YAl3N4 (Cm) by DFT (PBE) => heat of formation -1.20 eV atom⁻¹